DFT results

We ran GGA-PBEsol on Mn substituting for Ti (3-fold site) in Ti8C5 (R-3m) (1 in 16) and found that its density of states within about 0.4 eV of the Fermi level is 0.494 states/eV per atom, its spin polarisation near the Fermi level is 2.94 %, its net spin moment of the cell is 1.136 μB and its largest spin moment on one atom is 1.301 μB.
When the BiHgCsF₆(112̄0) surface (No. 149) (t_film = 6.2 Å) is calculated with HSE12+SOC, the electron affinity is 2.4 eV.
We ran HSE on a (0001)-oriented slab of Sn₃Cu₂ (~8 Å thick, outermost Cu replaced by Ag) and found that its work function is 3.9 eV.
We ran HSE on In₂Ti₈C₃N₃ (No. 164) and found that its density of states within about 0.4 eV of the Fermi level is 0.258 states/eV per atom.
We ran r²SCAN on barium gallate (BaGa₂O₄) (No. 227) and found that its Poisson's ratio (Hill average) is 0.434.
We ran HISS on Pb₂Ca (No. 62) and found that its volume is 32 Å³/atom.
When Cd3HgO4 (Pmn21) is calculated with r²SCAN, the volume is 17 Å³/atom.
We ran AM05 on a neutral Ar interstitial in BaIrAlO6 (P312) (54-atom cell, from the pure elements) (remark: doubtful: it includes the strain energy of another functional's geometry) and found that its formation energy is 2.1 eV.